Calculated properties

3C-SiC [F-43m], Cr on Si's site, charge +2, no free-carrier scattering, 1e20 defects/cm³ by HSE06 (partly with r²SCAN force constants) + T-matrix and Boltzmann transport (remark: the same calculation in r2SCAN missed its lab check on dopants that give free carriers; the defect's scattering is probably a little low; may not be converged in the phonon mesh; from a small supercell, whose images affect the defect strongly) => lattice thermal conductivity reduction at 300 K 46 %, increase in inverse thermal conductivity at 300 K 1.6 m K/kW
tetragonal (P42/nmc) ZrO2 with Y on 6.25% of the cation sites and Nb on 6.25% of the cation sites, clamped to the polar phase's (001) plane at -2% biaxial strain, in its own lowest orientation, one quasi-random Zr28Y2Nb2O64 cell by DFT (r2SCAN) (remark: not checked against measurements) => orientationally averaged ε$_∞$ 5.07
amorphous HfO2 with 6.7 OH per nm², reaction C4H9S* + H* → BuSH at a full inhibitor layer of butanethiol (bound by BuSH + OH* → C4H9S* + H2O; 3.3 per nm²), 1.19 nm² cell by rev-vdW-DF2//r²SCAN+rVV10 (remark: r2SCAN+rVV10 missed its lab check on layers' densities and losses; one patch of a glass that a learned potential made) => ΔE‡ 0.87 eV, reaction energy to the adsorbed products 0.87 eV, reaction energy including product desorption 2.21 eV, energy required to desorb the gaseous product 1.35 eV
wurtzite Al$_{0.917}$Sc$_{0.083}$N, 180° domain wall, (11$\bar{2}$0) wall plane, armchair inversion domain wall, one random 240-site supercell by r²SCAN on r²SCAN+rVV10 geometries (remark: not checked against measurements) => DW energy 255 mJ/m², mean domain-wall motion barrier (rigid planar wall, one step) 281 mJ/m²